Computed values

Crystal, Space group, Method, G [GPa], Young's modulus E [GPa]
hexagonal ZrNbHgC, "P63mc, no. 186", DFT (r2SCAN), 75, 193
Ir2BrCl5, Cm, DFT (r2SCAN), 11, 27
full-Heusler MgPd2Sb, -, DFT (PBEsol), 33, 91
triclinic ordered GeTe0.25S0.75, "P-1, no. 2", r²SCAN+rVV10, 18, 44
Cd3SeS2, Cc, DFT (r2SCAN), 16, 45
orthorhombic Sc5Pd4Si6, "Immm, no. 71", r²SCAN+rVV10, 77, 193
antiperovskite Mn3PtN, -, DFT (r2SCAN), 86, 215
trigonal Er6C3Te2, "P-3m1, no. 164", DFT (r2SCAN), 49, 123
PtRhTe3, R-3m, r²SCAN+D4, 23, 61
orthorhombic Ge3Te4, "Cmmm, no. 65", DFT (r2SCAN), 20, 52
tetragonal Y2ZnO2, "I4/mmm, no. 139", DFT (r2SCAN), 34, 88
tetragonal Mg2Cd2TeSe3, "P-4m2, no. 115", r²SCAN+rVV10, 15, 41